Simulation summary

Task: estimate the HSE06 hybrid DFT result for Rb₂TlMo₃F₁₂ (space group C2/m, #12).
Answer: sizes of the largest moments within atomic spheres (Mo) 1.71 μB

Q: What does r2SCAN meta-GGA give for PdPtIn (space group C2/m)?
A: The reflectance (450 nm) is 53 %, the reflectance (550 nm) is 57 %, the reflectance (633 nm) is 59 % and the reflectance (650 nm) is 59 %.